HfNiSi₄Zr₂ in Pm, -2.25% (010) biaxial strain by DFT-r2SCAN -> atomic volume 16 Å³/atom
Al₂Li₃PdZr₂ in P3m1 by SOGGA -> atomic volume 16 Å³/atom
InGaZnO4 in R3m by BLYP -> atomic volume 13 Å³/atom
CuLaSe in P4/nmm by DFT-PBEsol -> atomic volume 24 Å³/atom
Ta₃Ti in Fm3̄m by DFT-r2SCAN -> atomic volume 18 Å³/atom
Rh₄SnZn₃ in I4/mmm by PET-MAD-S 1.6 (machine-learned potential) -> atomic volume 14 Å³/atom
Ga₃InS₄ in R3m, at a pressure of 8 GPa by r2SCAN+D3(BJ) -> atomic volume 20 Å³/atom
Pd₃Pt₃Y₂ in Pmmm, +3% (001) biaxial strain by rMS-RPBEl -> atomic volume 17 Å³/atom